DFT results

r2SCAN meta-GGA predicts that a sheet of MgO (magnesia) has an electron affinity of 1.65 eV. HSE06 hybrid DFT predicts that a sheet of Sb2 Sn1 Te4 (under an in-plane biaxial strain of +2.4%) has an electron affinity of 4.64 eV. DFT-LDA gives a sheet of ordered W₀.₅Mo₀.₅Se₂ (keeping the WMoS₄ lattice) an electron affinity of 3.98 eV. PBE0@PBE gives a sheet of ordered WS₁.₅Se₀.₅ (remark: doubtful) an electron affinity of 3.28 eV.